hexagonal La2O3 in P-3m1, Al on La's site next to N on O's site, charge -1, at a 4-fold site of O, C1 but nearly Cs symmetry, local vibrational mode: the 4th highest of 4, mainly a stretch of O-Al | DFT-r2SCAN (remark: may lie within the host's longitudinal optical band) | proportion of the vibrational mode's kinetic energy localised on the aluminum of the defect: 0.29 | mode kinetic energy fraction on O at 1.84 Å from the defect's Al: 0.28 | kinetic energy distribution (KED) fraction for the more strongly contributing of 2 O atoms located 1.82 Å from the defect Al: 0.06 | fractional contribution to the mode's kinetic energy from the smaller contributor of 2 oxygen atoms 1.82 Å from the defect's aluminum: 0.05 | proportion of the vibrational mode's kinetic energy localised on the nitrogen of the defect: 0.03 | angle of the mode eigenvector to the crystallographic c axis at the defect's aluminum atom: 10 deg
4H-SiC in P6_3mc, no. 186, magnesium–fluorine complex (Mg_Si–F_i), 4H polytype, charge 0, Cs symmetry, local vibrational mode: the 2nd highest of 6, mainly a stretch of C-F | DFT-r2SCAN (remark: may lie within the host's longitudinal optical band) | proportion of the vibrational mode's kinetic energy localised on the fluorine of the defect: 0.39 | fraction of the mode's kinetic energy on a C atom 1.45 Å from the defect's F atom: 0.34 | proportion of the vibrational mode's kinetic energy localised on the magnesium of the defect: 0.03 | angle of the mode eigenvector to the crystallographic c axis at the defect's fluorine atom: 4 deg